A random substitutional alloy of CuAlxSc1−xO2 (x = 0.5) in #166 was studied in DFT-r2SCAN, where its mixing energy equals 43.6 meV/atom, its interaction parameter equals 0.697 eV per shared site, its density equals 4.84 g/cm³ and its volume above Vegard's law equals 0.1 %. Within DFT-r2SCAN, a random alloy of Co2Fe0.5Hf0.5Al in Fm-3m is found to have a mixing energy of 47.6 meV/atom, an interaction parameter of 0.761 eV per shared site, a net spin moment of 0.75 μB/atom, a density of 8.73 g/cm³ and a volume above Vegard's law of -0.1 %. A random substitutional alloy of Cu2Cd0.375Zn0.625GeS4 in #31 was studied in DFT-r2SCAN, where its mixing energy equals 3.4 meV/atom, its interaction parameter equals 0.115 eV per shared site, its density equals 4.49 g/cm³ and its volume above Vegard's law equals 0.0 %. Within DFT-r2SCAN, a random substitutional alloy of ZnMgPN3 in #36 is found to have a mixing energy of 1.0 meV/atom, an interaction parameter of 0.012 eV per shared site, a density of 4.24 g/cm³ and a volume above Vegard's law of 0.1 %. A random substitutional alloy of ScxY1−xN (x = 0.754) in #225 was studied in DFT-r2SCAN, where its mixing energy equals 51.7 meV/atom, its interaction parameter equals 0.557 eV per shared site, its density equals 4.75 g/cm³ and its volume above Vegard's law equals 0.6 %. A random alloy of MgAlRhO4 in Fd-3m was studied in DFT-r2SCAN, where its mixing energy equals -4.5 meV/atom, its interaction parameter equals -0.063 eV per shared site, its density equals 5.04 g/cm³ and its volume above Vegard's law equals 0.0 %. Within r²SCAN+rVV10, a random substitutional alloy of Sn(S1−xTex)2 (x = 0.0555) in #164 is found to have a mixing energy of 10.7 meV/atom, an interaction parameter of 0.307 eV per shared site, a density of 4.50 g/cm³ and a volume above Vegard's law of 1.1 %. A random substitutional alloy of ZrxLu1−xGe2 (x = 0.25) in #63 was studied in DFT-r2SCAN, where its mixing energy equals -2.9 meV/atom, its interaction parameter equals -0.047 eV per shared site, its density equals 8.52 g/cm³ and its volume above Vegard's law equals -0.4 %. A random substitutional alloy of La2NiPt0.25Ti0.75O6 in #14 was studied in r²SCAN+U, where its mixing energy equals -0.2 meV/atom, its interaction parameter equals -0.009 eV per shared site, its net spin moment equals 0.00 μB/atom, its density equals 7.01 g/cm³ and its volume above Vegard's law equals 0.0 %. Within r²SCAN+rVV10, a random substitutional alloy of HgxZn1−xTe (x = 0.371) in #216 is found to have a mixing energy of 8.5 meV/atom, an interaction parameter of 0.073 eV per shared site, a density of 6.65 g/cm³ and a volume above Vegard's law of -0.4 %. A random substitutional alloy of SnS1−xSex (x = 0.5) in #62 was studied in r²SCAN+rVV10, where its mixing energy equals 4.2 meV/atom, its interaction parameter equals 0.034 eV per shared site, its density equals 5.57 g/cm³ and its volume above Vegard's law equals 0.5 %. A random substitutional alloy of Cu3As0.125Sb0.875Se4 in #121 was studied in DFT-r2SCAN, where its mixing energy equals 0.6 meV/atom, its interaction parameter equals 0.047 eV per shared site, its density equals 5.75 g/cm³ and its volume above Vegard's law equals 0.0 %.